First-principles data

We ran PBEsol on BaSrTi2O6 [Pmm2] (+1% biaxial strain in the (100) plane) and found that its mean atomic volume is 12 Å3/atom.
When titanium orthosilicate (TiSiO₄) [Ima2, #46] is calculated with revTPSS, the calculated energy gap is 3.9 eV.
We ran rev-vdW-DF2 on h-boron nitride (uniaxial strain ε = +1.6% along [11̄00]) and found that its electron effective mass is 0.52 m_e.
When BaFI [F-43m] (at 4 GPa) is calculated with SevenNet-0+D3(BJ) (machine-learned potential), the wavenumber of the lowest-lying optical phonon at the Brillouin zone centre (negative if imaginary) is 66.42 1/cm.
We ran PBE on FeCo₉ [P6̄m2, #187] (under 3 GPa) and found that its density of states within about 0.2 eV of the Fermi energy is 0.943 states/eV per atom, its spin polarisation in the vicinity of the Fermi level is -60.82 % and its maximum local spin moment is 2.349 Bohr magnetons.
When Ba₃Cr₂WO₉ [P6₃/mmc, #194] is calculated with r2SCAN, the maximum local spin moment is 2.770 Bohr magnetons.
When InGaTe₂ [I222, #23] is calculated with PET-OMAD-S (machine-learned potential), the mean atomic volume is 28 Å3/atom.
Experimentally, unstrained LaLuO3 (perovskite, Pnma) has an optical gap of 5.6 eV. We ran GW (G0W0 from PBE) on lanthanum lutetium oxide (LaLuO₃) [P3m1, #156] (biaxially strained by +1.5% in the (0001) plane, cell otherwise fixed) (remark: doubtful) and found that its calculated E_g (direct) is 5.541 eV.